Simulation summary

When KAgF6 (R-3m) (at 4.5 GPa) is calculated with DFT (LDA), the lowest zone-center optical phonon frequency (negative if imaginary) is -84.31 1/cm, the mean high-frequency relative permittivity is 3.843 and the directionally averaged long-wavelength refractive index is 1.960.
We ran rVV10 on Ga2Al2Te3O3 (Cm) and found that its lowest zone-center optical phonon frequency (negative if imaginary) is -66.92 1/cm.
When TiRh2Zn (P4/mmm) is calculated with PET-MAD-S 1.6 (machine-learned potential), the lowest zone-center optical phonon frequency (negative if imaginary) is 126.3 1/cm.
We ran DFT-HSE06 on AuCu5 (P-62m) (on the lattice of AuZn5) and found that its lowest zone-center optical phonon frequency (negative if imaginary) is 70.69 1/cm.
We ran DFT-PBEsol on Ta2WCo (Fm-3m) (on the lattice of Ta2WRu) and found that its lowest zone-center optical phonon frequency (negative if imaginary) is 143.3 1/cm.
When Al3N2P (P3m1) is calculated with DFT-PBEsol, the lowest zone-center optical phonon frequency (negative if imaginary) is 114.7 1/cm.
When Si3Ge7 (R3m) (+2% biaxial strain in the (0001) plane, other dimensions held) is calculated with DFT-PBEsol, the lowest zone-center optical phonon frequency (negative if imaginary) is 47.91 1/cm.
When Ba2Sc2O5 (P4/mmm) is calculated with DFT-HSE06, the lowest zone-center optical phonon frequency (negative if imaginary) is 66.83 1/cm.
When Sr2SnPbSi (Pm) (on the lattice of Sr2SnSiGe) is calculated with DFT-PBEsol, the lowest zone-center optical phonon frequency (negative if imaginary) is 46.89 1/cm.
When NaIn2GaI4 (P2/m) (-0.75% uniaxial strain along [001]) is calculated with DFT-PBEsol, the lowest zone-center optical phonon frequency (negative if imaginary) is 23.35 1/cm.
When Ag3VTe4 (P-43m) (+2% biaxial strain in the (110) plane, other dimensions held) is calculated with DFT-PBEsol, the lowest zone-center optical phonon frequency (negative if imaginary) is 37.71 1/cm.
We ran DFT (LDA) on NaHgSbTe4 (I-4) and found that its lowest zone-center optical phonon frequency (negative if imaginary) is 27.43 1/cm.
We ran PET-OMat-S (machine-learned potential) on CaFe2Si2 (I4/mmm) (+2% uniaxial strain along [100], other dimensions held) and found that its lowest zone-center optical phonon frequency (negative if imaginary) is 187.0 1/cm.
We ran DFT-PBEsol on NaSiH (P21/m) and found that its lowest zone-center optical phonon frequency (negative if imaginary) is 132.2 1/cm.
We ran Stillinger-Weber (force field) on Cd5SeTe4 (R3m) and found that its lowest zone-center optical phonon frequency (negative if imaginary) is 30.99 1/cm.
We ran DFT-PBEsol on ZrFeRhGa (F-43m) (at 9 GPa) and found that its lowest zone-center optical phonon frequency (negative if imaginary) is 209.8 1/cm.
We ran DFT-HSE06 on Ti5Ge (Cmmm) (on the lattice of Ti5Sn) and found that its lowest zone-center optical phonon frequency (negative if imaginary) is 138.3 1/cm.
When laitakarite (Bi4Se3) (R-3m) is calculated with SevenNet-0+D3(BJ) (machine-learned potential), the lowest zone-center optical phonon frequency (negative if imaginary) is 30.18 1/cm.
We ran DFT-HSE06 on TlPbGaH6 (P3m1) and found that its lowest zone-center optical phonon frequency (negative if imaginary) is -202.6 1/cm.
When KLaCs2I6 (R3) (on the lattice of KLaTl2I6) is calculated with DFT-r2SCAN, the lowest zone-center optical phonon frequency (negative if imaginary) is 11.57 1/cm, the mean high-frequency relative permittivity is 3.147, the directionally averaged long-wavelength refractive index is 1.774 and the birefringence (ne − no) is -0.011.
We ran DFT-HSE06 on dimanganese nitride (P63/mmc) (+3.6% biaxial strain in the (0001) plane, other dimensions held) and found that its lowest zone-center optical phonon frequency (negative if imaginary) is 152.2 1/cm.
We ran DFT-r2SCAN on BaAu2SnSe4 (I222) and found that its lowest zone-center optical phonon frequency (negative if imaginary) is 30.59 1/cm.
We ran GFN1-xTB (tight binding) on α-titanium and found that its lowest zone-center optical phonon frequency (negative if imaginary) is 152.2 1/cm.
When Fe3NiCo2 (Cmmm) is calculated with PET-OMat-S (machine-learned potential), the lowest zone-center optical phonon frequency (negative if imaginary) is 106.8 1/cm.